trigonal ZrSi$_{4}$C$_{3}$Ge$_{2}$ (space group P3m1, no. 156) by DFT-PBE (remark: doubtful) => DOS within ~0.2 eV of E$_{F}$ 0.283 states/eV per atom
SnO, isolated sheet, uniaxial strain of -1% parallel to the shortest primitive vector by DFT-PBEsol => ΔE vs. the undeformed cell -0.064 meV per atom, uniaxial stress (tension positive) 0.061 N/m